{"compound": "organosilicate glass (SiCOH) in porous form (methyl:Si = 2:3, cell formula Si27C18O45H54)", "system": "reaction Si-O + H2 → Si-H + H-O of one molecule with one Si-O bond, one bond selected for low E_TS, r = 1.62 Å, θ(Si–O–Si) = 136°, nearest neighbors of attacked Si: 3 O and 1 C, of leaving O: 2 Si", "method": "r2SCAN+rVV10", "remark": "this method missed its lab check on reaction energies; the glass is a bond-switching model", "free energy of reaction (each gas at 1 bar, 25 °C) [eV]": 1.83, "free energy of reaction (each gas at 1 bar, 400 °C) [eV]": 2.28, "free energy of reaction (each gas at 1 bar, 900 °C) [eV]": 2.88}
{"compound": "amorphous Si36N22C28H54 (SiCN:H, [H] = 39 at.%)", "system": "reaction Si-N + HCl → Si-Cl + H-N of one molecule with one Si-N bond, at one 1.79 Å bond picked for a low product and as typical, with the attacked Si bonded to 4 N, and the leaving N to 3 Si at angles of 112° and 127° to the bond", "method": "r2SCAN+rVV10", "remark": "this method missed its lab check on reaction energies; the glass is a bond-switching model", "free energy of reaction (each gas at 1 bar, 25 °C) [eV]": -1.10, "free energy of reaction (each gas at 1 bar, 400 °C) [eV]": -0.52, "free energy of reaction (each gas at 1 bar, 900 °C) [eV]": 0.23}
{"compound": "BPSG dielectric containing three boron and two phosphorus atoms per 14 silicon atoms (represented by Si28B6P4O75)", "system": "reaction P=O + HF → P(F)-OH of one molecule with one P=O bond, attack on P with 4 O ligands, at one double bond of length 1.45 Å selected for a low TS, its O attached to 1 P", "method": "r2SCAN+rVV10", "remark": "this method missed its lab check on reaction energies; the glass is a bond-switching model", "free energy of reaction (each gas at 1 bar, 25 °C) [eV]": 0.52, "free energy of reaction (each gas at 1 bar, 400 °C) [eV]": 1.11, "free energy of reaction (each gas at 1 bar, 900 °C) [eV]": 1.88}
{"compound": "non-crystalline ZrO2", "system": "reaction Zr-O + NH3 → Zr-NH2 + H-O of one molecule with one Zr-O bond, bond selected as typical, Zr–O distance 2.04 Å, first shell of 6 O for the attacked Zr and 3 Zr for the leaving O, Zr–O–Zr angles involving the bond 106°, 142°", "method": "r2SCAN+rVV10", "remark": "this method missed its lab check on reaction energies; a learned potential made the glass; other bonds change too; the search is unsure in glasses with a metal; the molecule splits at another bond first; the attacked bond doesn't fully break", "free energy of reaction (each gas at 1 bar, 25 °C) [eV]": 2.37, "free energy of reaction (each gas at 1 bar, 400 °C) [eV]": 3.02, "free energy of reaction (each gas at 1 bar, 900 °C) [eV]": 3.84}
{"compound": "OSG (SiCOH) with a Si-CH2-Si to Si-O-Si ratio of 1:3 (Si32C16O48H32 cell)", "system": "reaction Si-O + HBr → Si-Br + H-O of one molecule with one Si-O bond, one bond selected for low E_TS, r = 1.64 Å, θ(Si–O–Si) = 135°, nearest neighbors of attacked Si: 3 O and 1 C, of leaving O: 2 Si", "method": "r2SCAN+rVV10", "remark": "this method missed its lab check on reaction energies; the glass is a bond-switching model", "free energy of reaction (each gas at 1 bar, 25 °C) [eV]": 0.92, "free energy of reaction (each gas at 1 bar, 400 °C) [eV]": 1.46, "free energy of reaction (each gas at 1 bar, 900 °C) [eV]": 2.14}
{"compound": "non-crystalline Hf2Si2O5N2", "system": "reaction Hf-N + NH3 → Hf-NH2 + H-N of one molecule with one Hf-N bond, attack at the Hf of one HfO4N2 unit, 2.38 Å bond taken as typical, leaving N attached to 2 Si and 2 Hf at 94°, 96° and 141° to this bond", "method": "r2SCAN+rVV10", "remark": "this method missed its lab check on reaction energies; a learned potential made the glass; other bonds change too; the search is unsure in glasses with a metal", "free energy of reaction (each gas at 1 bar, 25 °C) [eV]": 1.19, "free energy of reaction (each gas at 1 bar, 400 °C) [eV]": 1.84, "free energy of reaction (each gas at 1 bar, 900 °C) [eV]": 2.66}
{"compound": "H-containing amorphous SiBCN (8 at.% H, simulated as Si28B24N54C8H10)", "system": "reaction B-C + H2 → B-H + H-C of one molecule with one B-C bond, cleavage of one 1.64 Å bond selected for a low-lying TS, attacked B coordinated to 1 N and 2 C, departing C to 2 B and 2 Si at 91°, 117° and 121° relative to the cleaved bond", "method": "r2SCAN+rVV10", "remark": "this method missed its lab check on reaction energies; the glass is a bond-switching model; this glass's gap and easiest reactions may be those of defects", "free energy of reaction (each gas at 1 bar, 25 °C) [eV]": -0.52, "free energy of reaction (each gas at 1 bar, 400 °C) [eV]": -0.02, "free energy of reaction (each gas at 1 bar, 900 °C) [eV]": 0.67}
{"compound": "amorphous Si46N32C26H28 (SiCN:H, [H] = 21 at.%)", "system": "reaction Si-N + HF → Si-F + H-N of one molecule with one Si-N bond, single site selected for low E_TS, d(Si–N) = 1.81 Å, attacked Si bonded to 2 N + 2 C, leaving N to 3 Si, ∠Si–N–Si = 95° and 130° from this bond", "method": "r2SCAN+rVV10", "remark": "this method missed its lab check on reaction energies; the glass is a bond-switching model; this glass's gap and easiest reactions may be those of defects", "free energy of reaction (each gas at 1 bar, 25 °C) [eV]": -0.69, "free energy of reaction (each gas at 1 bar, 400 °C) [eV]": -0.11, "free energy of reaction (each gas at 1 bar, 900 °C) [eV]": 0.65}